| crystal | space group | system | method | result |
|---|---|---|---|---|
| orthorhombic SrZrO3(100) | #62 | 11.6 Å film | DFT-PBEsol | E_vac − E_CBM 2.33 eV |
| cubic Cd4TeSe3 | #215 | - | DFT-PBE | calculated band gap 0.43 eV |